CdZnIn4O8 (I-4m2) was studied in TPSS, where its computed widest gap near the Fermi level equals 1.221 eV and its computed gap between filled and empty levels equals 1.221 eV. Within PBE0@PBE, MgSiN2 (P3m1) is found to have a computed band gap of 3.56 eV. In experiments on MgSiN2 (Pna21), the band gap is 5.6 eV (X-ray emission and absorption). Within r2SCAN, TiMo2 (001) (Fmmm) (19.7 Å thin film) is found to have a work function of 4.79 eV. AlB2-type VB2 (11-20) (6.0 Å thin film) was studied in PBE, where its density of states within about 0.2 eV of the Fermi level equals 0.349 states/eV per atom. Within PBE+D3(BJ), ZnCd2Ga2GeO8 (Cm) (remark: doubtful) is found to have a hole mass (harmonic mean over directions) of 2.828 m_e. Within PBE+D3(BJ), a neutral V_{W} center (next to 3 S and 3 Se) in W2SSe3 (P3m1) (pure-element reservoirs, 24-atom supercell) is found to have a formation energy of 5.33 eV. Within PET-MAD-S 1.6 (machine-learned potential), Pb4SnSeS4 (Imm2) is found to have a highest zone-centre vibration of the computed cell of 226.4 cm⁻¹. Within revPBE, a neutral V_{S} center in shandite-type Co3Sn2S2 (pure-element reservoirs, 28-atom supercell) (remark: doubtful: it includes the strain energy of another functional's geometry) is found to have a formation energy of 1.82 eV. A neutral V_{Ge} center in zinc-blende SiGe (Ge-rich case, periodic cell with 54 atoms) was studied in r2SCAN+rVV10 (remark: doubtful), where its formation energy equals 3.40 eV. Within r2SCAN+rVV10, a neutral Pt vacancy (site 3 of 4) in PtSSe (P3m1) (36-atom cell) (remark: doubtful: it relaxed to a cell whose proportions differ from the given one's by over 8%) is found to have a density of states within about 0.4 eV of the Fermi level of 0.280 states/eV per atom. Within PBE+D3, a Sb_{P} center in a sheet of P (+0.8% in-plane biaxial strain, 6.25% Sb doping) (remark: doubtful) is found to have an electron affinity of 3.98 eV. YSc4Al2InN8 (Pm) was studied in SevenNet-l3i5 (machine-learned potential), where its formation energy equals -1.35 eV/atom. Within vdW-DF2, a nanosheet of PbSnO2 (I-4m2) (number of layers: 2) is found to have an ionization energy of 4.28 eV. A film with its surfaces parallel to the (0001) planes of VSi2 (thickness ~11 Å, Mo replacing the outermost V atoms) was studied in PBEsol (remark: doubtful), where its work function equals 4.34 eV. rutile GeO2 (001) (P42/mnm) (5.8 Å thin film) was studied in PBE+D3(BJ) (remark: doubtful: it includes the strain energy of another functional's geometry), where its surface energy equals 1.50 J/m2. Within LDA, Ta substituting for Ti in TiNbB2 (Amm2) (1 in 7) is found to have a density of states within about 0.4 eV of the Fermi level of 0.389 states/eV per atom. Within optB88-vdW, RuNi3 (100) (Pmmn) (4.1 Å thin film) (remark: doubtful: it includes the strain energy of another functional's geometry) is found to have a surface energy of 2.27 J/m2. Within PBEsol, alpha-cristobalite SiO2 (100) (5.0 Å thin film) is found to have an electron affinity of 2.92 eV. In the lab, SiO2 (phase not stated) shows an electron affinity of 0.9 eV. A sheet of Sb2Se3 (Pnma) (2 layers) was studied in PBE0@PBE, where its computed band gap equals 1.81 eV. When bulk Sb2Se3 (Pnma) is measured, the band gap is 1.2 eV (300 K). A neutral V_{Te} center (site 2 of 2) in Ge2STe (Cm) (32-atom simulation cell) was studied in PBEsol, where its computed gap between filled and empty levels equals 0.000 eV. NbAsP (Cm) was studied in LAK, where its density of states within about 0.4 eV of the Fermi level equals 0.105 states/eV per atom. V2SbTeS (010) (P21/m) (8.3 Å thin film) was studied in PBEsol, where its work function equals 4.55 eV. Cl substituting for Br in a sheet of MoAsBr (1 in 12) was studied in LDA (remark: doubtful: it includes the strain energy of another functional's geometry), where its substitution energy equals -0.65 eV. WMo (010) (Cmmm) (6.7 Å thin film) was studied in r2SCAN, where its work function equals 4.84 eV. A Fe_{W} center in WMoS2Te2 (P3m1) (1 out of 4) was studied in PBE, where its computed gap between filled and empty levels equals 0.000 eV. Within PBE, the (11-20) surface of RuRh (R-3m) (5.4 Å film) is found to have a mean distance to the nearest neighbour of 2.557 Å, a distance between the film's outermost nuclei of 3.843 Å and a shortest distance between two atoms of 2.547 Å. Within PBE+D3(BJ), P substituting for Se (next to 3 W) in TaWSe4 (P-6m2) (1 in 16) (remark: doubtful) is found to have a density of states within about 0.4 eV of the Fermi level of 0.469 states/eV per atom. A Br_{Se} center (next to 3 Ti) in TiSnSe4 (P-3m1) (1 out of 16) was studied in PBE+D3(BJ), where its density of states within about 0.4 eV of the Fermi level equals 0.307 states/eV per atom. Within MACE-MPA-0 (machine-learned potential), CoFe (11-20) (R-3m) (8.9 Å thin film) is found to have a surface energy of 2.38 J/m2. Within BLYP, Al substituting for Pt in PtPd2NiSi2 (P-4m2) (1 in 4) (remark: doubtful: it includes the strain energy of another functional's geometry) is found to have a substitution energy of 0.90 eV. A sheet of tolbachite (CuCl2) (C2/m) (3 layers) was studied in PBE+D3(BJ), where its work function equals 6.45 eV. A S_{C} center in Ta4CN (P-3m1) (1 out of 4) was studied in vdW-DF-cx (remark: doubtful: it includes the strain energy of another functional's geometry), where its substitution energy equals 1.95 eV.